crystal	method	remark	result
ZrRu (110) covered by FeAl6 (001), lattice match 2	r²SCAN+rVV10	-	work of separation 3.48 J m-2; shortest distance across the interface 2.46 Å; V_CPD 0.236 eV
Ir(001) on CaZrO3(001) (orthorhombic perovskite structure)	r²SCAN+rVV10	this method failed a lab check: a work of adhesion's change between two substrates	work of separation 2.10 J m-2; work of adhesion Wad (at most 2γ_metal) 2.10 J m-2; angle of contact 114 degrees